Compound & Symmetry & Case & Functional & Remark & Result & experiment \\
\hline
TaZrCSi & R3m, No. 160 & pressurized to 6 GPa & DFT-PBE & - & volume per atom 15 Å3/atom & - \\
ZrRuSi & P-62m & +1% biaxial strain in the (11-20) plane & AM05 & - & calculated band gap 0.0 eV & unstrained ZrRuSi (Fe2P type, P-62m): band gap 0 eV (a metal, no gap) \\
TiZrPb2O6 & Pmm2, No. 25 & - & DFT (LDA) & without LO-TO splitting & top zone-centre optical mode 741 cm^-1 & - \\
NiRbF3 & Pm-3m, No. 221 & - & CHGNet 0.3.0 (machine-learned potential) & - & elastic Debye temperature θD 317.2 K & NiRbF3 (P63/mmc): Debye temperature 325 K (single crystal, calorimetric, low temperature, lattice part after subtracting calculated spin-wave specific heat, ac calorimetry) \\
Na6CSe & P-6m2 & - & PET-MAD-S 1.6 (machine-learned potential) & - & volume per atom 22 Å3/atom & - \\
HfZrAlN3 & P3m1 & - & DFT (LDA) & - & density of states within about 0.4 eV of the Fermi energy 0.175 states/eV per atom & - \\
Zn2KRbF6 & Fm-3m, No. 225 & - & MS2 & - & calculated band gap 3.8 eV & - \\
AlGa3As4 & Amm2, No. 38 & - & DFT-PBEsol & - & calculated smallest direct gap 0.627 eV & Ga0.75Al0.25As (alloy, F-43m): band gap 1.81 eV (film, 300 K, direct, reflectivity) \\
SnSiC2 & P-4m2, No. 115 & - & SevenNet-0 (machine-learned potential) & without LO-TO splitting & top zone-centre optical mode 744 cm^-1 & - \\
Al4GaP4Sb & Cm & - & DFT-PBE & - & volume per atom 22 Å3/atom & - \\
K2TeCl3Br3 & R3m & - & r2SCAN+rVV10 & - & hole effective mass mh* harmonically averaged over directions 1.488 m_0 & - \\
ReW3S2Se6 & Pm, No. 6 & +1% (001) biaxial strain & PBE+D3(BJ) & - & lattice parameter a 5.662 angstrom; unit-cell parameter b 3.251 angstrom; length of lattice vector c 12.58 angstrom; volumetric mass density 9.147 g cm⁻³; nearest-neighbor distance averaged over all atoms 2.487 angstrom; minimum distance from S to its nearest neighbors 2.421 angstrom & - \\
Ti2SrBaO6 & I4mm, No. 107 & - & DFT-r2SCAN & - & volume per atom 12 Å3/atom & - \\
TiZrCaSrO6 & I-4, No. 82 & under uniaxial strain of +1% in the [100] direction & rigid-ion Morse (force field) & - & volume per atom 13 Å3/atom & - \\
YbSi & Cmcm, No. 63 & +1% (100) biaxial strain & PET-OMat-S (machine-learned potential) & - & total energy per atom referenced to zero strain 2.325 meV atom⁻¹; mean in-plane stress σ∥ (positive = tensile) 1.765 GPa & - \\
CaCuP & P63/mmc & -3% uniaxial strain along [0001] & DFT-r2SCAN & without LO-TO splitting & top zone-centre optical mode 300 cm^-1 & - \\